Computed values

Calculations on the band of the antisymmetric C-H stretch of CH3 bonded to N (2 modes per cell) at the reacting site after the step N-H* + SiMe2(NMe2)2 → N-SiMe2(NMe2)* + HNMe2 on β-Si3N4(0001) with 6.0 NH2 and 6.0 NH per nm² (1.5 nm² cell) with r²SCAN+rVV10 (remark: such values missed their lab check in r2SCAN+rVV10; the product may have lower forms) yield a lowest harmonic normal-mode frequency within the band of 3096 cm-1 and a maximum harmonic wavenumber among the band's modes of 3102 cm-1.

Calculations on the band of the Si-H stretch of SiH bonded to three Si (2 modes per cell) at the reacting site after the step N-H* + MoO2Cl2 → N-MoO2Cl* + HCl on Si(100)-2×1 saturated with one NH2 and one H per dimer (NH2 groups aligned on one side of the row) (in-plane cell area of 1.2 nm²) with r²SCAN+rVV10 (remark: the product may have lower forms) yield a lowest harmonic normal-mode frequency within the band of 2152 cm-1 and a maximum harmonic wavenumber among the band's modes of 2176 cm-1.

Calculations on the band of the bend of OH bonded to Ge (the higher in wavenumber of 2 such; 2 modes per cell) at the reacting site after the step O-H* + SiMe3(NMe2) → O-SiMe3* + HNMe2 on Ge(100)-2×1 saturated with one OH and one H per dimer (OH groups aligned on one side of the row) (in-plane cell area of 1.3 nm²) with r²SCAN+rVV10 (remark: the product may have lower forms) yield a lowest harmonic normal-mode frequency within the band of 986 cm-1, a maximum harmonic wavenumber among the band's modes of 1018 cm-1, a ν̃_harm (E ⊥ surface) of 1000 cm-1 and a ν̃_harm for in-plane polarised light of 1005 cm-1.

With r²SCAN+rVV10, we obtain for the band of the antisymmetric deformation of CH3 bonded to C (mixed with the scissor of CH2 bonded to C and N; 4 modes per cell) at the reacting site after the step O-H* + O-Hf(NEtMe)3* → (O)2Hf(NEtMe)2* + HNEtMe (earlier: Hf(NEtMe)4 binds at O-H and loses NEtMe as HNEtMe) on amorphous SiO2 slab bearing 4.1 OH per square nanometer of surface (in-plane cell area of 1.5 nm²) (remark: such values missed their lab check in r2SCAN+rVV10; one small patch, and a learned potential made the glass; the product may have lower forms) a lowest harmonic normal-mode frequency within the band of 1481 cm-1 and a maximum harmonic wavenumber among the band's modes of 1496 cm-1.

Calculations on the band of the umbrella of CH3 bonded to O (3 modes per cell) at the reacting site after the step O-H* + Hf(OMe)4 → O-Hf(OMe)3* + MeOH on α-Al2O3(0001) (hydroxylated, bridging OH: 15.3 nm⁻²) (in-plane cell area of 1.4 nm²) with r²SCAN+rVV10 (remark: such values missed their lab check in r2SCAN+rVV10; the product may have lower forms) yield a lowest harmonic normal-mode frequency within the band of 1455 cm-1 and a maximum harmonic wavenumber among the band's modes of 1463 cm-1.